First-principles data

| compound | symmetry | case | theory | remark | surface formation energy [J m-2] | experiment |
|---|---|---|---|---|---|---|
| ordered Zr0.5Ti0.5C (010) surface | Pmmn | 6.8 Å film | PBEsol | - | 1.76 | - |
| ordered In0.5Al0.5P (11-20) surface | R3m | 8.0 Å film | r2SCAN | - | 0.79 | - |
| β-Sn3N4 (0001) surface | - | 3.5 Å film | PBE | - | 0.79 | - |
| ZrWC2 (11-20) surface | P-6m2 | 6.1 Å film | PBE | doubtful: it includes the strain energy of another functional's geometry | 2.42 | - |
| MnCoSi (010) surface | Pnma | 7.1 Å film | r2SCAN | doubtful: it includes the strain energy of another functional's geometry | 2.24 | - |
| Ta2NbN3 | P-62c | (10-10) surface, 4.5 Å film | LDA | doubtful: it includes the strain energy of another functional's geometry | 3.76 | - |
| β-NaFeO2-type LiInSe2 (010) surface | - | 4.3 Å film | r2SCAN+rVV10 | doubtful: it includes the strain energy of another functional's geometry | 0.47 | - |
| K3BrI2 (10-10) surface | P-3m1 | 12.9 Å film | PET-OMat-S (machine-learned potential) | - | 0.24 | - |
| BaSrZn2O2S2 | Amm2 | (010) surface, 5.8 Å film | PBEsol | - | 0.81 | - |
| SnSiO4 | Pc | (010) surface, 5.3 Å film | PBEsol | - | 0.62 | - |
| Sc2Pt3Si2 (010) surface | Pbam | 8.7 Å film | MACE-MPA-0 (machine-learned potential) | - | 1.54 | - |
| MnVP2 (010) surface | Pmn21 | 15.8 Å film | PBE | doubtful: it includes the strain energy of another functional's geometry | 2.45 | - |
| rock-salt BaO | Fm-3m | (001) surface, 8.4 Å film | LDA | doubtful: it includes the strain energy of another functional's geometry | 0.51 | - |
| ordered Cd0.75Zn0.25S0.5Se0.5 (11-20) surface | R3m | 10.3 Å film | PET-OMat-S (machine-learned potential) | - | 0.23 | - |
| theta-Al2O3 (001) surface | - | 11.0 Å film | PBE | - | 1.41 | Al2O3 (phase not stated): mean surface energy = 0.905 J/m² (polycrystal) |
| ordered Na2Zn0.5Cd0.5S2 (001) surface | I222 | 10.9 Å film | LDA | doubtful: it includes the strain energy of another functional's geometry | 0.44 | - |